Computed values

DFT-r2SCAN predicts that InCuSiTe₄ (I4̄, no. 82) (temperature: 300) has a lattice thermal conductivity along c at 300 K by the Boltzmann equation in r2SCAN of 3.08 W/(m K).
phonons at Γ and the response to a field (r2SCAN+rVV10) gives Sn₂HfSe₄ (Pbam, no. 55) (temperature: 900, bands: hse06, carriers: electrons, doping: 19) a static permittivity, as AMSET was given it of 20.1 and a polar phonon's effective energy of 17 meV.
DFT-r2SCAN gives the Cd₃HgSb₃As₂P₃(013) surface (P2₁, no. 4) (remark: may be polar) a surface energy of 0.42 J/m².
DFT-r2SCAN gives Pt₃LaB (P4mm, no. 99) a resistivity at 300 K of a square wire 8 nm wide in r2SCAN of 39.9 μΩ cm.
DFT-r2SCAN gives PdCo₂Te₄ (Fd3̄m, no. 227) a density of 7.85 g/cm³, an energy above competing phases of -3 meV/atom, a cohesive energy of 3.45 eV/atom and a states at Fermi level of 0.34 per eV per atom.
DFT-PBEsol predicts that PrAg2Al3 (P6/mmm) has a shear modulus of 56 GPa and a Young's modulus of 140 GPa.
DFT-r2SCAN gives AgSc₃O (Pm3̄m, no. 221) a density of 5.08 g/cm³, an energy above competing phases of 38 meV/atom, a cohesive energy of 5.00 eV/atom and a states at Fermi level of 0.75 per eV per atom.
DFT-r2SCAN predicts that ZrSc₄P₅ (P6₃/mmc, no. 194) has a net moment of 0.00 μB per atom.
r2SCAN+rVV10 predicts that Ag₃LiSi₂O₆ (P2₁, no. 4) has a shear modulus of 18 GPa and a Young's modulus of 50 GPa.
r2SCAN+rVV10 gives Re₄PS₈Br₂ (P1̄, no. 2) a volume of 22.0 Å³ per atom.
DFT-r2SCAN predicts that the IrMo₆Ge(210) surface (Pm3̄, no. 200) has a surface energy of 2.90 J/m².
r2SCAN's bands fitted to HSE06's (with spin-orbit coupling) gives Al5C3N (P63/mmc) a band gap of the bands used, in HSE06 with spin-orbit coupling of 2.31 eV.
r2SCAN+rVV10 gives CdCaSiS₄ (Ama2, no. 40) a lowest optical vibration at Γ of 45 cm⁻¹, a highest vibration at Γ, with the longitudinal shift of 571 cm⁻¹ and a mean frequency of the polar vibrations of 113 cm⁻¹.
r2SCAN+DMFT at 600 K with U = 5 eV and no U on the anions, paramagnetic, at long wavelengths predicts that TiTaO4 (P21/c) (u: 5.0, double counting: following, bands: r2scan, kelvin: 600, wavelength: 5000) has a long-wave refractive index by DMFT of 2.69.
Boltzmann equation in PET-MAD, on a structure that the potential relaxed and DFT didn't gives Cs3TaTe4 (Pnma) (temperature: 300) a mean width of the phonons, as a share of their frequency, at 300 K by the Boltzmann equation in a learned potential of 11.44 %.
DFT-r2SCAN predicts that the BiLiSe₂(210) surface (P4₁2₁2, no. 92) has a surface energy of 0.24 J/m².